First-principles data

RPBE//rev-vdW-DF2 run on the reaction BH2* → BH* + H* on Pt(111) (remark: no saddle was found on the path) finished: ΔE_max of the proposed path vs. adsorbed reactant = 0.00 eV
r²SCAN+rVV10//rev-vdW-DF2 run on Mo(CO)3* → Mo(CO)2* + CO* on the Mo/Si-terminated tetragonal MoSi2(110) surface (remark: the same calculation in rev-vdW-DF2 missed its lab check; no saddle, and the path may rise further) finished: ΔE_max of the proposed path vs. adsorbed reactant = 0.68 eV
optB88-vdW//rev-vdW-DF2 run on reaction Co(CO)2* → Co(CO)* + CO* on Al/Co-terminated CoAl(110) precovered with 5.5 AlCl per nm², cell cross-section 0.91 nm^2 (remark: the same calculation in rev-vdW-DF2 missed its lab check on clean surfaces' barriers; the layer rearranges into a higher form than its reference, and a lower one may exist; no saddle, as the path falls straight to the products) finished: ΔE_max of the proposed path vs. adsorbed reactant = 0.02 eV
r²SCAN+rVV10//rev-vdW-DF2 run on the reaction SiCl2CH3* → SiClCH3* + Cl* on Sc/Si-terminated ScSi(010) (axes c < a < b) (remark: the same calculation in rev-vdW-DF2 missed its lab check; no saddle was found on the path; a reactant or product has no intact minimum; further bonds break past the saddle) finished: ΔE_max of the proposed path vs. adsorbed reactant = 0.00 eV
rev-vdW-DF2 run on cleavage of AlI3* into AlI2* + I* on an Al3Ta(110) slab terminated by Al and pre-covered by 3.6 N(CH3)2 per nm², cell cross-section 1.4 nm^2 (remark: this method missed its lab check on clean surfaces' barriers; the layer rearranges into a higher form than its reference, and a lower one may exist; it may split as it lands; no saddle, and the path may rise further) finished: ΔE_max of the proposed path vs. adsorbed reactant = 0.89 eV
r²SCAN+rVV10//rev-vdW-DF2 run on the reaction SiH2Cl2* → SiHCl2* + H* on Si-terminated NbSi2(10-12) precovered with 7.8 CH3 per nm², 1.53 nm² cell (remark: the same calculation in rev-vdW-DF2 missed its lab check on clean surfaces' barriers; the surface itself rearranges; it may split as it lands; the layer rearranges into a higher form than its reference, and a lower one may exist; may include a further rebuilding of the surface; the barrier may be far too high, as the top wasn't joined to the reactant; no saddle, as the path falls straight to the products) finished: ΔE_max of the proposed path vs. adsorbed reactant = 0.72 eV
r²SCAN+rVV10//rev-vdW-DF2 run on dissociation of adsorbed Si2Cl6 into 2 SiCl3* on Si-terminated Mo3Si(110) precovered with 3.0 N(CH3)2 nm⁻², cell cross-section 1.35 nm^2 (remark: the same calculation in rev-vdW-DF2 missed its lab check on clean surfaces' barriers; the layer rearranges into a higher form than its reference, and a lower one may exist; no saddle was found on the path) finished: ΔE_max of the proposed path vs. adsorbed reactant = 1.33 eV, maximum energy along the proposed reaction path, relative to the gas-phase reactant = 0.83 eV
optB88-vdW//rev-vdW-DF2 run on reaction Cu(cyclo[CCHCHCHCH])(P(CH3)3)* → Cu(P(CH3)3)* + cyclo[CCHCHCHCH]* on Al-terminated θ-CuAl2(001) (remark: the same calculation in rev-vdW-DF2 missed its lab check; no saddle, as the path falls straight to the products) finished: ΔE_max of the proposed path vs. adsorbed reactant = 0.09 eV
optB88-vdW//rev-vdW-DF2 run on reaction Ni(CH3CH(CH2)NC(CH3)NCH(CH3)CH3)(iPr-amd)* → Ni(iPr-amd)* + CH3CH(CH2)NC(CH3)NCH(CH3)CH3* on Ni/Si-terminated NiSi(010) (axes b < a < c), iPr-amd: N,N'-diisopropylacetamidinate (remark: the same calculation in rev-vdW-DF2 missed its lab check; the surface itself rearranges; no saddle, as the path falls straight to the products) finished: ΔE_max of the proposed path vs. adsorbed reactant = 0.07 eV
RPBE//rev-vdW-DF2 run on the reaction AlH3(N(CH3)3)* → AlH2(N(CH3)3)* + H* on Al-terminated Al3Ti(110) precovered with 10.0 Cl per nm², 1.4 nm² cell (remark: the surface itself rearranges; an adsorbed state may be short-lived; it may split as it lands; the layer has a lower arrangement that the search missed; the layer rearranges into a higher form than its reference, and a lower one may exist; may include a further rebuilding of the surface; no saddle, and the path may rise further; the reactant is unbound in this method, so this means little) finished: ΔE_max of the proposed path vs. adsorbed reactant = 0.54 eV
optB88-vdW//rev-vdW-DF2 run on Ni(CH3CH(CH3)NC(CH3)NC(CH3)CH3)* → Ni* + CH3CH(CH3)NC(CH3)NC(CH3)CH3* on the Al-terminated Ni2Al3(10-11) surface (remark: the same calculation in rev-vdW-DF2 missed its lab check; the barrier may be far too high, as the top wasn't joined to the reactant; no saddle, as the path falls straight to the products) finished: ΔE_max of the proposed path vs. adsorbed reactant = 0.23 eV
rev-vdW-DF2 run on decomposition of AlH3(N(CH3)3)* to AlH3* + N(CH3)3* on Mo(110) with a preadsorbed I layer of 5.3 nm⁻², cell cross-section 1.12 nm^2 (remark: this method missed its lab check on clean surfaces' barriers; it may split as it lands; the layer rearranges into a higher form than its reference, and a lower one may exist; no saddle, and the path may rise further) finished: ΔE_max of the proposed path vs. adsorbed reactant = 1.58 eV
rev-vdW-DF2 run on bond scission in SiHI2* yielding SiHI* + I* on Si-terminated TiSi(210) (axes chosen so that b < c < a) (remark: this method missed its lab check; a bond is so stretched that an adsorbate may be little more than its pieces; no saddle, as the path falls straight to the products) finished: ΔE_max of the proposed path vs. adsorbed reactant = 0.04 eV